First-principles data

Sr3PbO4 (Amm2) by DFT-r2SCAN (remark: doubtful: it includes the strain energy of another functional's geometry) → energy of mixing from PbO and SrO in the Pbcm structure 8.724 meV/atom